C6H9ClN2O6P2 [P-1]; r2SCAN+rVV10; m_e*[100]: 3.6 m₀